Relaxed structures from a DFT study of Ga on Si's site at the Si core of the 90° Shockley partial in SiC (F-43m)

They can include metastable forms and reference structures, such as a clean host or a free molecule. Learned potentials proposed many of the starting structures, and made any amorphous part.

The defect in the dipole's cell (C288GaSi287, charge -1), relaxed in r2SCAN:
576
Lattice="15.0888 -15.1411 0.0158 16.9147 15.1411 -0.0209 0 0 12.3218" pbc="T T T"
Si 17.461 -12.288 0.013
C 12.056 -10.415 0.012
Si 13.838 -9.777 0.011
C 8.444 -7.879 0.019
C 13.826 -7.883 0.008
Si 15.609 -7.254 0.007
C 15.648 -5.364 0.006
C 20.928 -5.381 0.006
Si 22.7 -4.786 0.022
Si 6.604 -4.688 0.017
Si 17.433 -4.734 0.003
C 22.753 -2.9 0.024
C 27.843 -2.916 0.008
C 6.526 -2.801 0.011
C 17.541 -2.845 0.001
Si 2.864 -2.199 0.011
Si 14.036 -2.198 -0.001
C 2.612 -0.31 0.033
C 14.301 -0.313 0
Si 0.811 0.32 0.005
Si 6.058 0.353 0.022
C 16.282 2.212 -0.003
C 27.268 2.159 0.007
Si 18.081 2.843 -0.006
Si 29.045 2.831 -0.005
Si 12.828 2.9 -0.001
C 18.155 4.734 0.001
C 23.55 4.684 0.03
C 12.87 4.768 0.004
Si 25.353 5.337 0.006
Si 14.63 5.379 0.002
Si 19.951 5.357 0.005
C 9.34 7.244 -0.004
C 14.635 7.256 0.005
C 19.966 7.254 0.003
Si 11.103 7.852 0.019
Si 16.399 7.888 0
Si 21.757 7.892 0.009
C 11.08 9.716 0.047
C 16.359 9.774 -0.004
C 21.729 9.791 -0.001
Si 12.826 10.356 0.006
Si 18.123 10.409 -0.006
C 18.02 12.298 -0.017
Si 14.468 12.908 -0.017
Si 10.918 0.504 0.137
Si 23.545 2.76 0.066
Si 24.522 -2.323 0.171
C 25.056 -0.499 0.606
Si 8.824 0.52 1.176
C 26.59 -0.492 1.317
C 9.459 -2.749 1.367
C 13.053 -12.935 1.548
C 14.74 -10.406 1.55
C 20.033 -10.37 1.531
Si 16.508 -9.773 1.548
C 11.132 -7.885 1.549
C 16.493 -7.885 1.546
C 21.776 -7.881 1.537
Si 12.93 -7.25 1.549
Si 18.263 -7.252 1.544
Si 23.546 -7.294 1.549
C 12.969 -5.351 1.548
C 18.294 -5.37 1.543
Si 20.067 -4.754 1.545
Si 14.771 -4.728 1.546
Si 9.376 -4.636 1.5
C 20.151 -2.869 1.54
C 3.797 -2.817 1.547
C 14.881 -2.835 1.548
Si 11.322 -2.156 1.515
Si 16.695 -2.204 1.539
C 22.173 -0.381 1.489
C 16.939 -0.318 1.526
Si 18.762 0.311 1.498
Si 30.174 0.312 1.513
C 3.262 2.226 1.534
C 13.653 2.223 1.539
C 18.963 2.2 1.528
C 8.454 2.34 1.455
Si 15.427 2.85 1.539
Si 20.796 2.806 1.534
Si 4.988 2.897 1.518
Si 10.206 2.952 1.523
C 15.497 4.738 1.542
C 20.847 4.71 1.543
C 26.245 4.669 1.541
C 10.223 4.803 1.536
Si 6.698 5.401 1.507
Si 11.991 5.383 1.544
Si 17.275 5.368 1.541
C 17.288 7.258 1.541
Si 13.747 7.874 1.547
Si 19.068 7.89 1.542
C 13.711 9.751 1.549
C 19.032 9.784 1.536
Si 15.46 10.396 1.537
Si 20.813 10.428 1.538
C 15.366 12.281 1.525
Si 17.105 12.929 1.524
C 16.885 14.821 1.52
Si 14.816 -12.296 1.552
Si 11.133 -9.799 1.554
Si 7.547 -7.218 1.562
C 23.542 -5.445 1.558
C 7.549 -5.289 1.552
Si 25.291 -4.838 1.625
Si 21.925 -2.272 1.554
Si 26.964 -2.328 1.556
Si 5.586 -2.161 1.577
C 5.331 -0.264 1.614
C 11.765 -0.296 1.583
Si 3.484 0.338 1.566
Si 13.501 0.327 1.556
Si 26.27 2.732 1.553
Si 22.656 5.333 1.568
C 11.989 7.247 1.556
C 22.667 7.254 1.551
C 25.262 -2.994 1.715
C 24.385 2.109 1.657
Si 23.92 0.235 1.869
C 9.132 -0.182 2.882
Ga 8.553 -2.12 3.029
C 29.277 -0.335 3.012
Si 21.341 0.27 3.019
Si 27.402 0.267 2.965
Si 7.584 2.945 3.013
C 7.58 4.804 3.041
C 15.716 -12.927 3.09
Si 17.468 -12.29 3.093
C 12.052 -10.422 3.09
C 17.397 -10.404 3.087
Si 13.836 -9.781 3.089
Si 19.152 -9.764 3.081
C 8.443 -7.88 3.098
C 13.825 -7.887 3.087
C 19.133 -7.89 3.082
Si 15.609 -7.256 3.085
Si 20.896 -7.275 3.08
Si 10.237 -7.218 3.085
C 15.648 -5.366 3.084
C 20.904 -5.416 3.084
C 10.258 -5.296 3.073
Si 22.669 -4.846 3.092
Si 12.077 -4.696 3.087
Si 17.432 -4.735 3.083
Si 6.628 -4.632 3.097
C 22.677 -3.019 3.089
C 27.846 -2.902 3.103
C 12.16 -2.801 3.095
C 17.537 -2.848 3.08
C 6.514 -2.723 3.101
Si 2.858 -2.203 3.091
Si 14.015 -2.19 3.089
Si 19.326 -2.223 3.077
C 2.62 -0.309 3.089
C 14.3 -0.307 3.11
C 19.549 -0.335 3.056
Si 0.823 0.321 3.072
Si 16.103 0.322 3.085
Si 10.875 0.363 3.087
C 16.288 2.212 3.077
C 21.66 2.158 3.097
C 27.244 2.165 3.066
C 5.828 2.344 3.067
C 11.032 2.257 3.059
Si 18.087 2.84 3.073
Si 29.034 2.821 3.062
Si 12.796 2.862 3.075
C 12.852 4.743 3.083
C 18.158 4.733 3.078
C 23.547 4.684 3.13
Si 25.353 5.335 3.088
Si 9.343 5.399 3.072
Si 14.62 5.365 3.082
Si 19.955 5.356 3.083
C 14.629 7.247 3.085
C 9.338 7.254 3.082
C 19.971 7.257 3.081
Si 11.107 7.848 3.101
Si 16.395 7.883 3.081
Si 21.764 7.902 3.087
C 11.089 9.701 3.129
C 16.355 9.77 3.078
C 21.743 9.81 3.078
Si 12.825 10.359 3.095
Si 18.119 10.405 3.075
C 18.015 12.294 3.066
Si 14.463 12.917 3.057
Si 6.024 0.486 3.217
Si 23.534 2.761 3.186
Si 24.357 -2.347 3.267
C 23.845 -0.513 3.732
Si 8.128 0.509 4.235
C 22.306 -0.501 4.404
C 26.733 -0.379 4.549
C 13.039 -12.938 4.624
Si 14.81 -12.301 4.629
C 14.736 -10.41 4.629
C 20.031 -10.367 4.63
Si 11.151 -9.777 4.63
Si 16.506 -9.776 4.628
C 11.142 -7.872 4.624
C 16.49 -7.888 4.626
C 21.778 -7.88 4.621
Si 18.26 -7.256 4.622
Si 23.547 -7.284 4.637
Si 7.545 -7.221 4.638
Si 12.935 -7.245 4.626
C 12.974 -5.351 4.622
C 18.289 -5.377 4.623
C 23.544 -5.428 4.644
C 7.548 -5.297 4.634
Si 20.061 -4.767 4.622
Si 14.774 -4.728 4.624
Si 9.373 -4.646 4.637
C 20.137 -2.893 4.62
C 3.778 -2.837 4.637
C 14.887 -2.84 4.622
Si 21.907 -2.328 4.611
Si 26.958 -2.271 4.633
Si 5.55 -2.164 4.625
Si 16.697 -2.205 4.62
C 16.942 -0.319 4.62
Si 3.422 0.33 4.647
Si 13.435 0.337 4.647
Si 18.743 0.315 4.602
Si 30.153 0.31 4.572
C 3.256 2.227 4.623
C 13.641 2.223 4.62
C 18.951 2.205 4.617
C 8.438 2.329 4.554
Si 15.423 2.845 4.617
Si 20.776 2.821 4.621
Si 26.34 2.811 4.638
Si 4.984 2.902 4.618
Si 10.195 2.902 4.594
C 15.494 4.735 4.621
C 20.84 4.72 4.628
C 26.28 4.714 4.623
C 10.217 4.771 4.609
Si 6.7 5.398 4.593
Si 11.984 5.371 4.625
Si 17.274 5.364 4.619
C 11.986 7.238 4.638
C 17.286 7.254 4.621
C 22.664 7.259 4.632
Si 13.746 7.868 4.627
Si 19.066 7.884 4.621
C 13.713 9.742 4.628
C 19.028 9.776 4.616
Si 15.459 10.396 4.617
Si 20.807 10.418 4.616
C 15.364 12.286 4.604
Si 17.106 12.931 4.604
C 16.886 14.824 4.586
Si 25.3 -4.826 4.684
C 25.277 -2.974 4.74
C 9.449 -2.763 4.709
Si 11.282 -2.161 4.661
C 5.161 -0.29 4.683
C 11.585 -0.267 4.694
C 24.558 2.143 4.742
Si 22.648 5.345 4.65
Si 24.988 0.261 4.954
C 7.834 -0.286 5.957
Si 21.514 0.261 6.049
Si 8.338 -2.148 6.097
C 19.636 -0.338 6.102
C 29.359 -0.339 6.128
Si 27.567 0.265 6.083
C 21.692 2.158 6.138
C 5.876 2.253 6.144
Si 7.59 2.934 6.1
C 7.578 4.793 6.129
Si 9.344 5.386 6.147
Si 14.468 12.908 6.145
C 15.709 -12.927 6.172
Si 17.461 -12.288 6.172
C 12.056 -10.415 6.172
C 17.396 -10.399 6.169
Si 13.838 -9.777 6.171
Si 19.15 -9.746 6.162
C 8.444 -7.88 6.179
C 13.825 -7.883 6.168
C 19.138 -7.871 6.163
Si 15.609 -7.254 6.167
Si 20.907 -7.256 6.161
Si 10.245 -7.24 6.169
C 15.647 -5.364 6.166
C 20.928 -5.381 6.166
C 10.278 -5.342 6.161
Si 22.7 -4.787 6.183
Si 6.603 -4.69 6.171
Si 12.091 -4.714 6.165
Si 17.433 -4.735 6.163
C 22.753 -2.9 6.184
C 27.843 -2.916 6.169
C 6.523 -2.802 6.168
C 12.21 -2.823 6.167
C 17.541 -2.845 6.16
Si 2.864 -2.199 6.177
Si 14.035 -2.199 6.166
Si 19.337 -2.221 6.152
C 2.612 -0.309 6.195
C 14.299 -0.313 6.164
Si 0.811 0.32 6.167
Si 16.094 0.322 6.152
Si 6.06 0.352 6.172
C 16.281 2.212 6.159
C 27.268 2.159 6.167
C 11.073 2.348 6.152
Si 18.081 2.843 6.155
Si 23.545 2.759 6.227
Si 29.045 2.831 6.156
Si 12.825 2.897 6.159
C 18.154 4.734 6.162
C 23.55 4.684 6.191
C 12.868 4.765 6.166
Si 25.353 5.336 6.167
Si 14.629 5.377 6.163
Si 19.951 5.356 6.166
C 9.339 7.243 6.158
C 14.635 7.255 6.167
C 19.965 7.253 6.164
Si 11.103 7.852 6.18
Si 16.398 7.887 6.161
Si 21.756 7.891 6.168
C 11.08 9.716 6.208
C 16.358 9.774 6.159
C 21.728 9.79 6.159
Si 12.825 10.355 6.167
Si 18.123 10.409 6.156
C 18.019 12.297 6.152
Si 24.522 -2.323 6.331
Si 10.918 0.499 6.294
C 25.056 -0.499 6.767
Si 8.815 0.503 7.324
C 26.59 -0.492 7.478
C 9.414 -2.734 7.629
C 8.45 2.32 7.626
C 13.053 -12.935 7.709
Si 14.816 -12.296 7.712
C 14.74 -10.407 7.71
C 20.032 -10.369 7.691
Si 11.134 -9.804 7.715
Si 16.508 -9.773 7.709
C 11.134 -7.892 7.711
C 16.493 -7.886 7.706
C 21.775 -7.881 7.699
Si 12.932 -7.254 7.71
Si 18.263 -7.252 7.704
Si 23.546 -7.294 7.71
Si 7.547 -7.226 7.721
C 12.972 -5.354 7.71
C 18.294 -5.37 7.704
C 23.541 -5.445 7.719
C 7.551 -5.296 7.711
Si 20.067 -4.753 7.705
Si 9.373 -4.66 7.673
Si 14.775 -4.729 7.708
C 20.151 -2.869 7.7
C 3.821 -2.813 7.719
C 14.887 -2.837 7.71
Si 21.925 -2.272 7.714
Si 26.964 -2.328 7.717
Si 11.341 -2.155 7.689
Si 16.699 -2.205 7.7
Si 5.613 -2.146 7.728
C 22.173 -0.381 7.65
C 11.759 -0.299 7.75
C 16.941 -0.318 7.687
Si 3.485 0.34 7.725
Si 13.501 0.327 7.719
Si 18.763 0.311 7.659
Si 30.173 0.312 7.674
C 3.262 2.227 7.695
C 13.65 2.22 7.701
C 18.963 2.2 7.689
Si 26.27 2.731 7.714
Si 15.426 2.849 7.701
Si 20.796 2.806 7.695
Si 4.986 2.899 7.676
Si 10.201 2.945 7.684
C 15.496 4.737 7.703
C 20.848 4.711 7.704
C 26.245 4.668 7.701
C 10.22 4.796 7.698
Si 22.656 5.333 7.729
Si 6.698 5.401 7.668
Si 11.989 5.38 7.704
Si 17.275 5.368 7.702
C 11.988 7.244 7.717
C 17.29 7.26 7.702
C 22.668 7.254 7.712
Si 13.746 7.873 7.708
Si 19.071 7.892 7.702
C 13.711 9.75 7.71
C 19.038 9.787 7.698
Si 15.46 10.395 7.699
Si 20.821 10.433 7.697
C 15.365 12.281 7.688
Si 17.104 12.93 7.688
C 16.885 14.821 7.681
Si 25.29 -4.838 7.786
C 5.338 -0.257 7.773
C 24.385 2.109 7.818
C 25.262 -2.994 7.876
Si 23.921 0.234 8.03
C 9.093 -0.273 9.056
Si 27.402 0.266 9.126
C 17.396 -10.404 9.248
Si 13.837 -9.783 9.25
Si 19.152 -9.763 9.242
C 13.827 -7.889 9.248
C 19.133 -7.889 9.243
Si 15.61 -7.257 9.246
Si 20.895 -7.274 9.24
Si 10.241 -7.23 9.247
C 15.65 -5.367 9.245
C 20.904 -5.415 9.245
C 10.262 -5.306 9.234
Si 12.085 -4.704 9.249
Si 17.434 -4.736 9.244
C 17.541 -2.848 9.241
Si 19.328 -2.223 9.238
Si 8.608 -2.104 9.186
C 2.623 -0.307 9.249
C 19.55 -0.335 9.217
C 29.276 -0.335 9.173
Si 0.824 0.322 9.233
Si 16.106 0.323 9.246
Si 21.342 0.27 9.18
C 11.017 2.239 9.22
C 16.288 2.212 9.238
C 27.244 2.164 9.227
C 5.824 2.35 9.229
Si 18.088 2.841 9.234
Si 29.035 2.819 9.223
Si 7.581 2.944 9.174
Si 12.79 2.854 9.236
C 12.847 4.736 9.244
C 18.16 4.736 9.239
C 7.58 4.802 9.202
Si 25.354 5.332 9.249
Si 9.342 5.398 9.233
Si 14.618 5.362 9.243
Si 19.958 5.36 9.244
C 14.628 7.245 9.246
C 9.337 7.253 9.242
C 19.977 7.265 9.242
Si 16.395 7.883 9.242
Si 21.773 7.909 9.248
C 16.357 9.771 9.239
C 21.762 9.83 9.238
Si 18.123 10.407 9.236
C 18.022 12.296 9.227
Si 14.461 12.917 9.218
C 15.716 -12.927 9.251
Si 17.468 -12.289 9.254
C 12.053 -10.425 9.251
C 8.444 -7.883 9.259
Si 22.669 -4.845 9.252
Si 6.656 -4.633 9.257
C 22.676 -3.019 9.25
C 27.845 -2.902 9.264
C 12.173 -2.806 9.257
C 6.645 -2.669 9.255
Si 2.868 -2.199 9.252
Si 14.028 -2.192 9.251
C 14.301 -0.307 9.271
Si 10.865 0.346 9.251
C 21.66 2.158 9.258
Si 23.534 2.761 9.347
C 23.547 4.683 9.291
Si 11.106 7.847 9.262
C 11.089 9.7 9.29
Si 12.824 10.358 9.256
Si 24.356 -2.347 9.428
Si 6.018 0.497 9.378
C 23.845 -0.513 9.893
Si 8.11 0.508 10.419
C 22.306 -0.501 10.565
C 26.733 -0.379 10.71
Si 30.153 0.309 10.733
C 8.44 2.323 10.709
C 16.887 14.824 10.746
C 13.039 -12.939 10.785
Si 14.81 -12.301 10.79
C 14.736 -10.411 10.791
C 20.03 -10.365 10.791
Si 11.152 -9.781 10.791
Si 16.506 -9.776 10.789
C 11.144 -7.878 10.784
C 16.49 -7.889 10.788
C 21.777 -7.878 10.78
Si 18.26 -7.256 10.784
Si 23.546 -7.283 10.798
Si 7.546 -7.226 10.8
Si 12.938 -7.248 10.787
C 12.977 -5.354 10.783
C 18.289 -5.377 10.785
C 23.543 -5.428 10.805
C 7.551 -5.299 10.796
Si 20.061 -4.767 10.784
Si 25.299 -4.826 10.845
Si 9.37 -4.661 10.786
Si 14.778 -4.729 10.785
C 20.137 -2.893 10.782
C 3.804 -2.831 10.787
C 14.894 -2.841 10.783
C 9.407 -2.734 10.767
Si 21.907 -2.328 10.772
Si 26.958 -2.271 10.794
Si 11.299 -2.155 10.812
Si 16.701 -2.205 10.781
Si 5.58 -2.147 10.796
C 5.164 -0.283 10.845
C 16.944 -0.319 10.781
Si 3.421 0.332 10.81
Si 13.437 0.338 10.807
Si 18.744 0.315 10.763
C 3.255 2.227 10.784
C 13.64 2.222 10.78
C 18.951 2.205 10.777
Si 15.424 2.846 10.777
Si 20.777 2.821 10.782
Si 26.34 2.81 10.8
Si 4.982 2.905 10.782
Si 10.196 2.901 10.759
C 15.494 4.735 10.782
C 20.841 4.721 10.789
C 26.281 4.712 10.784
C 10.216 4.769 10.768
Si 22.649 5.345 10.811
Si 6.699 5.401 10.753
Si 11.984 5.37 10.786
Si 17.275 5.365 10.78
C 11.986 7.237 10.798
C 17.289 7.256 10.781
C 22.665 7.261 10.793
Si 13.746 7.867 10.788
Si 19.07 7.888 10.782
C 13.714 9.742 10.789
C 19.034 9.78 10.776
Si 15.459 10.396 10.777
Si 20.816 10.423 10.778
C 15.364 12.286 10.763
Si 17.106 12.931 10.763
C 25.277 -2.974 10.901
C 11.581 -0.267 10.852
C 24.558 2.143 10.903
Si 24.988 0.261 11.115
C 7.833 -0.283 12.13
Si 21.514 0.261 12.21
Si 27.567 0.265 12.244
C 15.709 -12.927 12.333
C 17.396 -10.399 12.33
Si 19.15 -9.746 12.324
C 19.138 -7.871 12.325
Si 20.907 -7.255 12.322
Si 10.245 -7.238 12.325
C 10.278 -5.339 12.308
Si 12.092 -4.713 12.322
C 12.211 -2.822 12.316
Si 19.338 -2.221 12.314
Si 8.342 -2.145 12.261
C 19.637 -0.338 12.263
C 29.359 -0.339 12.288
Si 16.095 0.322 12.312
C 21.692 2.159 12.299
C 5.877 2.254 12.306
C 11.078 2.353 12.311
Si 7.591 2.939 12.26
C 7.578 4.796 12.285
Si 9.344 5.388 12.308
